Calculated properties

With HSE12s, we obtain for a neutral Al antisite on the B site (Al(B)) in hexagonal Al2ScB6 (space group P6/mmm) (simulation box of 54 atoms) an electronic density of states near the Fermi level (within about 0.4 eV) of 0.138 states/eV per atom.

With hybrid DFT (HSE06), we obtain for Na substituting for Sc (15-fold site) in Sc5Ge3 (space group P63/mcm) (1 in 20) a substitutional energy of 2.03 eV.

Calculations on the tetragonal Bi2CuU(100) surface (space group P4/nmm) (4.5 Å slab) with r2SCAN+SOC (remark: not the ground state) yield a workfunction of 4.05 eV.

With hybrid DFT (HSE06), we obtain for the tetragonal In2AuBaGe(100) surface (space group I4mm) (9.3 Å slab) a workfunction of 3.63 eV.

With MACE-MPA-0 (machine-learned potential), we obtain for Zn substituting for Pd in PdCu2Sn2 (space group P-6m2) (1 in 6) a substitutional energy of 1.40 eV.

With DFT (PBEsol), we obtain for a neutral missing Pt atom (V(Pt)) (site 1 of 3) in tetragonal Pt5YMg4 (space group P4/mmm) (supercell size: 40 atoms, reference: pure elements) an energy of formation of 1.84 eV.

With HSEsol, we obtain for an ultrathin sheet of rhombohedral Th2S2SeH2 (space group R-3m) (3-layer slab) a CBM depth below vacuum of 4.32 eV.

With DFT (r2SCAN), we obtain for the trigonal CoScCs2Br6(10-10) surface (space group P-3m1) (19.7 Å slab) a total magnetic moment per atom of 0.20 Bohr magnetons per atom.

Calculations on tetragonal Bi7ScO4S8 (space group I4mm) with DFT-LDA yield a theoretical Eg of 0.71 eV.

With r2SCAN+SOC, we obtain for a neutral B interstitial in TaCuGe2 (space group P4/nmm) (32-atom cell) an electronic density of states near the Fermi level (within about 0.4 eV) of 0.260 states/eV per atom.

Calculations on rhombohedral GeTiSe3 (space group R-3) with r2SCAN+rVV10 yield a volume of 22.8 Å^3/atom.

Calculations on a neutral missing Ti atom (V(Ti)) (site 1 of 2) in orthorhombic Ti3TaC4 (space group Cmmm) (supercell size: 32 atoms, reference: pure elements) with DFT (PBEsol) (remark: doubtful: the cell's symmetry or starting geometry may have kept it from a lower structure) yield an energy of formation of 8.28 eV.